First-principles data

According to PBEsol, FeMnO$_{3}$ in P2$_{1}$/m, #11 has a mean distance from the O site to its first shell of neighbours of 2.012 Å.

According to r2SCAN+D3(BJ), Cu$_{2}$ZrO$_{3}$ in P2$_{1}$/m, #11 has a mean distance from the O site to its first shell of neighbours of 2.047 Å.

At the PBEsol level, TlAsP$_{2}$O$_{6}$ in P2$_{1}$, #4 shows a mean distance from the O site to its first shell of neighbours of 1.595 Å.